| compound | symmetry | system | theory | remark | result |
|---|---|---|---|---|---|
| gallium selenide GaSe | - | freestanding sheet, uniaxial strain ε<sub>xx</sub> = -1%, x ∥ shortest lattice vector | r²SCAN | - | energy difference ΔE with respect to the unstrained lattice 0.826 meV/atom; σ<sub>2D</sub> (uniaxial, tensile positive) -0.796 N/m |
| zinc manganese selenide ZnMn<sub>2</sub>Se<sub>4</sub> | Fd-3m | (001) plane strained biaxially by -1% | CHGNet 0.3.0 (machine-learned potential) | - | energy difference ΔE with respect to the unstrained lattice 0.331 meV/atom; average in-plane normal stress (+ tensile, − compressive) -0.372 GPa |
| Si<sub>2</sub>GeO<sub>6</sub> | C222 | ε<sub>biax</sub> = +2% in the (010) plane, all other strains zero | PBE+D3(BJ) | - | energy difference ΔE with respect to the unstrained lattice 9.867 meV/atom; average in-plane normal stress (+ tensile, − compressive) 5.264 GPa |
| ordered In<sub>0.6</sub>Al<sub>0.4</sub>P | R3m | (0001) plane strained biaxially by -1.2% | MACE-MPA-0 (machine-learned potential) | - | energy difference ΔE with respect to the unstrained lattice 3.590 meV/atom; average in-plane normal stress (+ tensile, − compressive) -2.020 GPa |
| K2BaSi4 | Ima2 | +2.4% uniaxial strain along [010], other dimensions held | CHGNet 0.3.0 (machine-learned potential) | doubtful: it relaxed to a cell whose proportions differ from the given one's by over 8% | energy difference ΔE with respect to the unstrained lattice 1.239 meV/atom; uniaxial stress (tension positive) 0.533 GPa |
| ordered Ga<sub>0.5</sub>Al<sub>0.5</sub>N | P3m1 | ε<sub>biax</sub> = +1% in the (0001) plane, all other strains zero | PW91 | doubtful: it includes the strain energy of another functional's geometry | energy difference ΔE with respect to the unstrained lattice -8.993 meV/atom |
| SiGe | I-4m2 | -2.4% biaxial strain in the (001) plane | Tersoff (force field) | - | energy difference ΔE with respect to the unstrained lattice 11.82 meV/atom; average in-plane normal stress (+ tensile, − compressive) -3.767 GPa |
| lithium strontium hafnium germanide Li<sub>2</sub>SrHfGe<sub>2</sub> | P-62m | ε_[11-20] = -3.6%, uniaxial | PET-MAD-S 1.6+D3(BJ) (machine-learned potential) | - | energy difference ΔE with respect to the unstrained lattice 7.278 meV/atom; uniaxial stress (tension positive) -3.280 GPa |
| sodium bismuth oxide NaBiO<sub>2</sub> | C2/c | ε = +1.5% along [001], all other strain components zero | MACE-MPA-0 (machine-learned potential) | - | energy difference ΔE with respect to the unstrained lattice 1.362 meV/atom; uniaxial stress (tension positive) 1.803 GPa |
| Cr<sub>2</sub>HfCN<sub>2</sub> | I4/mmm | under +2.25% shear between [110] and [001] | MACE-MPA-0 (machine-learned potential) | not the ground state | energy difference ΔE with respect to the unstrained lattice 0.131 meV/atom; shear stress component 0.592 GPa |
| Cs2HF | R-3m | +1.2% uniaxial strain along [0001] | LDA | - | energy difference ΔE with respect to the unstrained lattice 0.262 meV/atom; uniaxial stress (tension positive) 0.255 GPa |
| In2Ga3AlP6 | Cm | +1.5% uniaxial strain along [010] | PBEsol | - | energy difference ΔE with respect to the unstrained lattice 1.689 meV/atom; uniaxial stress (tension positive) 1.660 GPa |